First-principles data

- reaction 3 CoSi(s) + CoCp(CO)2(g) → 2 Co2Si(s) + SiO2(s) + 23/4 C(s) + 5/4 CH4(g): r²SCAN+rVV10//rev-vdW-DF2 (remark: this method missed its lab check, putting depositions too far uphill) reaction energy without zero-point or thermal corrections -7.79 eV, free energy change of the reaction at 200 °C, 1 bar of each gas -7.34 eV, free energy change of the reaction at 300 °C, 1 bar of each gas -7.25 eV, free energy change of the reaction at 400 °C, 1 bar of each gas -7.15 eV
- cubic Sc2O3, substitutional aluminum on the scandium site (Al_{Sc}), charge 0, on the Sc site with 6 O at 2.12 Å: r²SCAN O Bader charge (mean of 6 atoms, 2.0 Å from defect centre) -1.46 e, Sc Bader charge (mean of 6 atoms, 3.2 Å from defect centre) 2.07 e, Sc Bader charge (mean of 3 atoms, 3.7 Å from defect centre) 2.07 e, Sc Bader charge (mean of 2 atoms, 4.9 Å from defect centre) 2.08 e
- IrSi [Pnma], Ir-Si divacancy: RPBE (remark: not checked against measurements; the perfect crystal would probably distort at 0 K; the crystal distorts easily, so it may depend on the cell; may not be converged with the cell's size) E_bind (Si vacancy and Ir vacancy, energy cost of separating the pair) 0.58 eV
- gaseous Ga(OH): PBE0-D3(BJ) molecular dipole 1.39 D, highest occupied molecular orbital eigenvalue, ε_HOMO -7.16 eV, calculated ε_LUMO − ε_HOMO 5.98 eV, vibrational zero-point energy 30.0 kJ mol⁻¹, standard molar entropy at 298 K 247 J/(mol K), harmonic frequency of the mode with the highest IR intensity 633 1/cm